{"formula": "aqueous cleavage of the Si-O bond of SiF3-OSi(CH3)3 (a cluster model of a silylated oxide or low-k film) by water (helped by H3PO4)", "case": "explicit solvation by 3 further H2O, 1 mol dm⁻³ etchant, by an associative mechanism", "xc": "r²SCAN-D4/SMD//B3LYP-D4", "remark": "this method missed its lab check; the change with temperature is unreliable", "decadic logarithm of the Eyring–Polanyi rate per bond in s⁻¹ at 80 °C with etchant at 1 mol dm⁻³": 3.1, "decadic logarithm of the Eyring–Polanyi rate per bond in s⁻¹ at 160 °C with etchant at 1 mol dm⁻³": 2.9}
{"formula": "the aqueous cleavage of the Si-N bond of SiF2-NH in the ring SiF2NH(SiH2NH)2 (a cluster model of silicon nitride) by acid hydrolysis with H3O⁺", "case": "3 further explicit waters, etchant at 1 mol/L, associative path", "xc": "r²SCAN-D4/SMD//B3LYP-D4", "remark": "this method missed its lab check; the change with temperature is unreliable; ωB97M-V's Si-N barriers are far below those from measured etch rates", "decadic logarithm of the Eyring–Polanyi rate per bond in s⁻¹ at 80 °C with etchant at 1 mol dm⁻³": 1.7, "decadic logarithm of the Eyring–Polanyi rate per bond in s⁻¹ at 160 °C with etchant at 1 mol dm⁻³": 2.0}
{"formula": "aqueous-phase hydrolysis of the Ge-Si linkage by water in the Ge(SiH₃)(OH)₂-SiH₃ cluster representing SiGe", "case": "associative mechanism, in pure water, 3 extra water molecules treated explicitly", "xc": "ωB97M-V/C-PCM//B3LYP-D4", "remark": "this method missed its lab check; the change with temperature is unreliable; ωB97M-V's barriers for Ge and SiGe are far above those from measured etch rates", "log10(k_Eyring/s⁻¹) per bond at 80 °C in pure water": -13.0, "log10(k_Eyring/s⁻¹) per bond at 160 °C in pure water": -9.9}
{"formula": "aqueous-phase hydrolysis of the Sc-O linkage by water in the ScF₂(H₂O)-OSc(OH)₂(H₂O) cluster representing Sc₂O₃", "case": "neat H₂O, hydrolytic route, 3 added explicit H₂O", "xc": "LC-ωPBE-D3(BJ)/SMD//B3LYP-D4", "remark": "this method missed its lab check; the change with temperature is unreliable; the metal has fewer neighbors than in many solids, so may react far more easily than its film; the metal may hold too few waters; ωB97M-V's barriers on metals are below measured ones; forms with a further bridge, which can be much lower, were left out", "log10(k_Eyring/s⁻¹) per bond at 80 °C in pure water": 4.9, "log10(k_Eyring/s⁻¹) per bond at 160 °C in pure water": 6.2}
{"formula": "aqueous cleavage of the B-N bond of B(OH)2-NHBH2 (a cluster model of boron nitride) by H3PO4", "case": "explicit solvation by 3 further H2O, 1 mol dm⁻³ etchant, by an associative mechanism", "xc": "r²SCAN-D4/SMD//B3LYP-D4", "remark": "this method missed its lab check; the change with temperature is unreliable", "decadic logarithm of the Eyring–Polanyi rate per bond in s⁻¹ at 80 °C with etchant at 1 mol dm⁻³": 0.2, "decadic logarithm of the Eyring–Polanyi rate per bond in s⁻¹ at 160 °C with etchant at 1 mol dm⁻³": 0.6}
{"formula": "wet-etch step in which aqueous HF₂⁻ breaks the Si-N bond of the SiCN cluster model Si(CH₃)(OH)₂-NHSiH₃", "case": "explicit solvation by 3 further H2O, 1 mol dm⁻³ etchant, by an associative mechanism", "xc": "r²SCAN-D4/SMD//B3LYP-D4", "remark": "this method missed its lab check; the change with temperature is unreliable; ωB97M-V's Si-N barriers are far below those from measured etch rates", "decadic logarithm of the Eyring–Polanyi rate per bond in s⁻¹ at 80 °C with etchant at 1 mol dm⁻³": 2.9}
{"formula": "Ge–Si oxidation by HO₂⁻(aq) in SiGe modeled as the Ge(SiH₃)(OH)₂-SiH₃ cluster", "case": "multistep oxidation in 1 M etchant with 4 extra explicit solvent waters", "xc": "r²SCAN-D4/SMD//B3LYP-D4", "remark": "this method missed its lab check; the change with temperature is unreliable; ωB97M-V's barriers for Ge and SiGe are far above those from measured etch rates", "decadic logarithm of the Eyring–Polanyi rate per bond in s⁻¹ at 80 °C with etchant at 1 mol dm⁻³": 8.7}
{"formula": "the aqueous cleavage of the Si-H bond of Si(GeH3)F2-H (a cluster model of SiGe) by HF", "case": "3 further explicit waters, etchant at 1 mol/L, associative path", "xc": "LC-ωPBE-D3(BJ)/SMD//B3LYP-D4", "remark": "this method missed its lab check; the change with temperature is unreliable", "decadic logarithm of the Eyring–Polanyi rate per bond in s⁻¹ at 80 °C with etchant at 1 mol dm⁻³": 2.6}
{"formula": "aqueous oxidation of the Si-Si bond of SiH-Si at a corner of a ten-atom cage cut from silicon and capped with H, as on a (111) face (a cluster model of silicon) by peracetic acid", "case": "single-step oxidation in 1 M etchant, 3 extra water molecules treated explicitly", "xc": "ωB97M-V/C-PCM//B3LYP-D4", "remark": "this method missed its lab check; the change with temperature is unreliable", "decadic logarithm of the Eyring–Polanyi rate per bond in s⁻¹ at 80 °C with etchant at 1 mol dm⁻³": -9.3}